DFT results

Task: estimate the PET-OMat-S (machine-learned potential) result for Pt3Ni4 [No. 166].
Answer: softest optical mode frequency at q = 0 (negative if unstable) 33.90 cm⁻¹

Task: estimate the PET-MAD-S 1.6 (machine-learned potential) result for an indium substitutional on antimony in permingeatite (Cu3SbSe4) (1 in 4).
Answer: substitutional energy -1.30 eV

Task: estimate the GGA-PBEsol result for Cd substituting for Tl in LuTlS2 [R-3m] (1 in 7).
Answer: substitutional energy 1.19 eV

Task: estimate the r²SCAN result for NbSi [No. 198].
Answer: electronic density of states near the Fermi level (within about 0.4 eV) 0.451 states/eV per atom

Q: What does GGA-PBEsol give for a titanium substitutional on zirconium in Hf3Zr2Ge3 [No. 193] (1 in 8)?
A: The substitutional energy is -0.05 eV.

Task: estimate the HSE result for ScTlGeCl6 [P312].
Answer: calculated band-gap energy 4.29 eV

Task: estimate the DFT-LDA result for the TiNiCuAl (110) surface [No. 216] (6.2 Å film) (remark: doubtful: it includes the strain energy of another functional's geometry).
Answer: surface energy per unit area 2.19 J/m²

Task: estimate the GGA-PBEsol result for Hf5Ru4In [P4/mmm].
Answer: volume 17.5 Å3/atom